Computed values

Formula	Space group	System	Method	Calculated bandgap energy [eV]
As2 Bi4 Se3	P3̄m1	-	HSE06+D3	0.75
ordered In₀.₈Al₀.₂Sb	R3m	-	rev-vdW-DF2	0.00
BaGa₄Si₃ (barium gallium silicide)	P4/mmm	with the lattice vectors of BaGa₄Al₃	SG4	0.00
Al1 Ga3 S1 Se2 Te1	Pm	-	MS2	1.17